Ti2InGa (P4/mmm), Hf substituting for Ti, 1 in 16 / HSE06 / density of states within about 0.4 eV of the Fermi level 0.480 states/eV per atom
LaPd6Y (P4/mmm), Ca dopant on an Y site, substituted fraction x = 1/4 / SOGGA / density of states within about 0.4 eV of the Fermi level 0.596 states/eV per atom
CoIrRu2 (P-6m2), Pt dopant on a Co site, 12.5% Pt-doped / HSE03 / density of states within about 0.4 eV of the Fermi level 0.740 states/eV per atom
AgAuSn4 (C2/m) / HSE06 / density of states within about 0.4 eV of the Fermi level 0.385 states/eV per atom
Bi2Cu2LaO4S2 (I4/mmm), neutral Cu antisite on the S site, calculated in a cell of 33 atoms / HISS / density of states within about 0.4 eV of the Fermi level 0.179 states/eV per atom
F6MgV (R-3) / r2SCAN (remark: doubtful: the cells may differ in a second way, such as a distortion that only some of them made, so their differences needn't come from the stated change) / density of states within about 0.4 eV of the Fermi level 0.363 states/eV per atom
AuC2SiTa4 (P-6m2), neutral missing Au atom, calculated in a cell of 32 atoms / PBEsol / density of states within about 0.4 eV of the Fermi level 0.468 states/eV per atom
As2Co2FeMn (Pmc21) / PBEsol / density of states within about 0.4 eV of the Fermi level 0.679 states/eV per atom / spin polarisation near the Fermi level -43.53 % / largest spin moment on one atom 2.913 μB